Simulation summary

When RbTlS5 (Cm) is calculated with DFT-LDA, the lowest optical phonon at the zone centre (negative if imaginary) is 44.10 cm⁻¹.
We ran DFT-LDA on ordered Zr₀.₅Ti₁.₅N₂O (Cm) (remark: doubtful: it includes the strain energy of another functional's geometry) and found that its formation energy is -2.34 eV per atom.